Computed values

Q: What does PBEsol+DMFT give for hexagonal Rh5Mg in P-62m?
A: The largest screened d-shell local moment in the paramagnetic phase is 0.166 μ_B, the max. instantaneous d moment is 1.271 μ_B and the quasiparticle mass enhancement is 1.242.